{"compound": "YMg3Ag2", "space_group": "P6/mmm", "method": "r²SCAN", "ωp [eV]": 4.38, "rms Fermi velocity ⟨v_F²⟩^(1/2) [×10⁵ m/s]": 5.28, "ρ0λ product [×10⁻¹⁶ Ω m²]": 15.6, "plasma frequency along the direction where it is lowest [eV]": 3.72, "largest intraband plasma frequency [eV]": 5.46, "ρ × λ (best axis) [×10⁻¹⁶ Ω m²]": 10.6}
{"compound": "Sr3Ni4Zn2", "space_group": "C2/m", "method": "r²SCAN", "ωp [eV]": 3.55, "rms Fermi velocity ⟨v_F²⟩^(1/2) [×10⁵ m/s]": 4.48, "ρ0λ product [×10⁻¹⁶ Ω m²]": 18.4, "plasma frequency along the direction where it is lowest [eV]": 2.56, "largest intraband plasma frequency [eV]": 4.71, "ρ × λ (best axis) [×10⁻¹⁶ Ω m²]": 11.6}
{"compound": "ordered Ga0.5Al0.5", "space_group": "C2/m", "method": "r²SCAN", "ωp [eV]": 12.84, "rms Fermi velocity ⟨v_F²⟩^(1/2) [×10⁵ m/s]": 16.9, "ρ0λ product [×10⁻¹⁶ Ω m²]": 5.21, "plasma frequency along the direction where it is lowest [eV]": 12.49, "largest intraband plasma frequency [eV]": 13.39, "ρ × λ (best axis) [×10⁻¹⁶ Ω m²]": 4.85}
{"compound": "MgRh2Ir", "space_group": "Imm2", "method": "r²SCAN", "ωp [eV]": 5.61, "rms Fermi velocity ⟨v_F²⟩^(1/2) [×10⁵ m/s]": 5.55, "ρ0λ product [×10⁻¹⁶ Ω m²]": 9.14, "plasma frequency along the direction where it is lowest [eV]": 3.72, "largest intraband plasma frequency [eV]": 7.31, "ρ × λ (best axis) [×10⁻¹⁶ Ω m²]": 5.75}
{"compound": "DyCuSi", "space_group": "P63/mmc", "method": "r²SCAN", "ωp [eV]": 2.93, "rms Fermi velocity ⟨v_F²⟩^(1/2) [×10⁵ m/s]": 3.87, "ρ0λ product [×10⁻¹⁶ Ω m²]": 27.8, "plasma frequency along the direction where it is lowest [eV]": 2.03, "largest intraband plasma frequency [eV]": 3.29, "ρ × λ (best axis) [×10⁻¹⁶ Ω m²]": 23.1}
{"compound": "ScRhAgIn", "space_group": "F-43m", "method": "r²SCAN", "ωp [eV]": 5.41, "rms Fermi velocity ⟨v_F²⟩^(1/2) [×10⁵ m/s]": 6.01, "ρ0λ product [×10⁻¹⁶ Ω m²]": 10.3}
{"compound": "Ag4Ga2Al", "space_group": "P-1", "method": "r²SCAN", "ωp [eV]": 6.92, "rms Fermi velocity ⟨v_F²⟩^(1/2) [×10⁵ m/s]": 10.9, "ρ0λ product [×10⁻¹⁶ Ω m²]": 11.8, "plasma frequency along the direction where it is lowest [eV]": 6.29, "largest intraband plasma frequency [eV]": 7.31, "ρ × λ (best axis) [×10⁻¹⁶ Ω m²]": 10.6}
{"compound": "La2Ni3ZnP4", "space_group": "P-4m2", "method": "r²SCAN", "ωp [eV]": 2.92, "rms Fermi velocity ⟨v_F²⟩^(1/2) [×10⁵ m/s]": 4.05, "ρ0λ product [×10⁻¹⁶ Ω m²]": 25.0, "plasma frequency along the direction where it is lowest [eV]": 2.62, "largest intraband plasma frequency [eV]": 3.06, "ρ × λ (best axis) [×10⁻¹⁶ Ω m²]": 23.6}
{"compound": "Cu10ZnAl6", "space_group": "P-31m", "method": "r²SCAN", "ωp [eV]": 5.58, "rms Fermi velocity ⟨v_F²⟩^(1/2) [×10⁵ m/s]": 8.85, "ρ0λ product [×10⁻¹⁶ Ω m²]": 15.3, "plasma frequency along the direction where it is lowest [eV]": 5.30, "largest intraband plasma frequency [eV]": 6.10, "ρ × λ (best axis) [×10⁻¹⁶ Ω m²]": 13.4}
{"compound": "Ni5SnTe2", "space_group": "I4/mmm", "method": "r2SCAN+rVV10", "ωp [eV]": 3.11, "rms Fermi velocity ⟨v_F²⟩^(1/2) [×10⁵ m/s]": 3.84, "ρ0λ product [×10⁻¹⁶ Ω m²]": 20.9, "plasma frequency along the direction where it is lowest [eV]": 1.01, "largest intraband plasma frequency [eV]": 3.74, "ρ × λ (best axis) [×10⁻¹⁶ Ω m²]": 14.5}
{"compound": "TiV2Sb", "space_group": "Ama2", "method": "r²SCAN", "ωp [eV]": 2.13, "rms Fermi velocity ⟨v_F²⟩^(1/2) [×10⁵ m/s]": 1.63, "ρ0λ product [×10⁻¹⁶ Ω m²]": 19.0, "plasma frequency along the direction where it is lowest [eV]": 2.02, "largest intraband plasma frequency [eV]": 2.22, "ρ × λ (best axis) [×10⁻¹⁶ Ω m²]": 17.2}
{"compound": "CaAuZn2Al", "space_group": "Imm2", "method": "r²SCAN", "ωp [eV]": 6.51, "rms Fermi velocity ⟨v_F²⟩^(1/2) [×10⁵ m/s]": 8.36, "ρ0λ product [×10⁻¹⁶ Ω m²]": 10.1, "plasma frequency along the direction where it is lowest [eV]": 5.96, "largest intraband plasma frequency [eV]": 7.07, "ρ × λ (best axis) [×10⁻¹⁶ Ω m²]": 8.48}
{"compound": "HfCrCo4", "space_group": "F-43m", "method": "r²SCAN", "ωp [eV]": 3.58, "rms Fermi velocity ⟨v_F²⟩^(1/2) [×10⁵ m/s]": 2.26, "ρ0λ product [×10⁻¹⁶ Ω m²]": 9.37, "degree of transport spin polarisation [%]": -14}
{"compound": "BaAu4Bi2", "space_group": "I4/mmm", "method": "r2SCAN+rVV10", "ωp [eV]": 5.44, "rms Fermi velocity ⟨v_F²⟩^(1/2) [×10⁵ m/s]": 8.69, "ρ0λ product [×10⁻¹⁶ Ω m²]": 15.3, "plasma frequency along the direction where it is lowest [eV]": 5.33, "largest intraband plasma frequency [eV]": 5.49, "ρ × λ (best axis) [×10⁻¹⁶ Ω m²]": 15.2}
{"compound": "ordered ScIn0.25Ga0.75", "space_group": "Pmm2", "method": "r²SCAN", "ωp [eV]": 3.26, "rms Fermi velocity ⟨v_F²⟩^(1/2) [×10⁵ m/s]": 3.45, "ρ0λ product [×10⁻¹⁶ Ω m²]": 17.3, "plasma frequency along the direction where it is lowest [eV]": 2.52, "largest intraband plasma frequency [eV]": 3.66, "ρ × λ (best axis) [×10⁻¹⁶ Ω m²]": 13.1}
{"compound": "GaBi2", "space_group": "P6/mmm", "method": "r2SCAN+rVV10", "ωp [eV]": 8.33, "rms Fermi velocity ⟨v_F²⟩^(1/2) [×10⁵ m/s]": 12.8, "ρ0λ product [×10⁻¹⁶ Ω m²]": 9.57, "plasma frequency along the direction where it is lowest [eV]": 8.00, "largest intraband plasma frequency [eV]": 8.94, "ρ × λ (best axis) [×10⁻¹⁶ Ω m²]": 8.35}